| Crystal | Case | Method | Remark | Φ_n (P pointing away from the interface) [eV] | Electron injection barrier at the electrode to which the polarization points [eV] | Hole Schottky barrier height with polarization pointing away from the interface [eV] | E_F − E_V at the interface that the polarisation points towards [eV] |
|---|---|---|---|---|---|---|---|
| shorted capacitor of polar (Pca21) Hf0.5Zr0.5O2 (001) on W(110) and under Mo(110) | 8 cation planes thick, ordered alloy, bcc W and bcc Mo strained to fit the film, abrupt single-domain model, polarization counted from cubic fluorite, polarized away from the top interface | PBEsol on r²SCAN+rVV10 geometries | the same calculation in HSE06 missed its lab check; sensitive to the k-mesh | 1.44 | 1.56 | 2.60 | 2.49 |
| short-circuited SrRuO3/PbTiO3/SrRuO3 (001) capacitor with a tetragonal P4mm film and SrO-terminated electrodes | 13 cation planes thick, ending in TiO2, cubic perovskite SrRuO3 strained to fit the film, abrupt single-domain model, polarity named as it started | r²SCAN+rVV10 | the same calculation in HSE06 missed its lab check; the film lost most of its polarization as it relaxed; sensitive to spin | 1.04 | 0.50 | 0.82 | 1.36 |